Computed values

Hf1 P2 in P6/mmm, hexagonal / DFT-PBEsol / D(E) averaged from about 0.2 eV below to about 0.2 eV above EF 0.654 states/eV per atom / mean magnitude of the group velocity on the Fermi surface 7.225 10⁵ m/s
Al1 Pd2 in C2/m, monoclinic / DFT-PBEsol / D(E) averaged from about 0.2 eV below to about 0.2 eV above EF 0.370 states/eV per atom